DFT results

formula; symmetry; system; theory; remark; result; experiment
rhombohedral alumina; R3m; under uniaxial strain of +1.2% in the [0001] direction; HSE06@PBE; -; calculated smallest valence-to-conduction band gap at the same k-point 5.971 eV; unstrained Al2O3 (α, R-3c): band gap 8.8 eV (300 K)
trigonal Ba2SrO3; P-3m1; at 2 GPa; GW (G0W0 from PBE); -; calculated energy gap 3.73 eV; -
orthorhombic TiVO4; Cmmm; -; SCAN; -; "electronic DOS in a window of about ±0.2 eV centered on the Fermi energy 0.391 states/eV per atom; spin polarisation of the electronic states near the Fermi level 100 %; largest single-site spin moment (m_max) 1.007 μ_B"; -
tetragonal WReO6; P4/mmm; -0.75% biaxial strain parallel to (001); PBE; -; "electronic DOS in a window of about ±0.2 eV centered on the Fermi energy 0.167 states/eV per atom; strain energy per atom 3.332 meV per atom; ⟨σ∥⟩ (tension positive) -5.114 GPa"; -
hexagonal Y2InP3; P-6m2; -; PBEsol; -; electronic DOS in a window of about ±0.2 eV centered on the Fermi energy 0.208 states/eV per atom; -
hexagonal diamond silicon; -; under uniaxial strain of +0.5% in the [1-100] direction; PBEsol; -; "strain energy per atom 0.243 meV per atom; stress along the uniaxial loading direction (positive for tension) 0.829 GPa"; -
rhombohedral Li8TiO6; R-3; -; PBE; -; hole conductivity effective mass (directional harmonic mean) 1.228 m_e; -
zirconium diselenide; -; two-dimensional (2D) nanosheet; HSEsol; -; calculated smallest valence-to-conduction band gap at the same k-point 1.865 eV; -
zinc-blende hafnium carbide; -; under uniaxial strain of -1.2% in the [111] direction; SevenNet-l3i5+D3(BJ) (machine-learned potential); without LO-TO splitting; highest optical phonon frequency at Γ 489 cm⁻¹; -
orthorhombic HfTi2VS8; Pmmm; +2% biaxial strain parallel to (100); PBE; doubtful: the average over energy may be far from the value at the Fermi level itself, and can even change the other way; "electronic DOS in a window of about ±0.4 eV centered on the Fermi energy 0.365 states/eV per atom; spin polarisation of the electronic states near the Fermi level 51.83 %"; -
Mn2Rh2SbIn3; Pm; -; MACE-MPA-0 (machine-learned potential); -; "arithmetic mean of the Voigt and Reuss shear moduli 30.39 GPa; Hill-averaged Young's modulus 81.45 GPa; highest zone-center phonon frequency of the computed cell 182.6 cm⁻¹"; -
monoclinic Sc3AlN4; Pm; -; PBE; -; "crystallographic density Dx 3.534 g/cc; mean distance to the closest neighbouring atom 2.042 Å; lattice parameter a 4.524 Å; unit-cell parameter b 3.579 Å; c 6.322 Å; ∠(a, c) of the conventional cell 90.04 deg"; -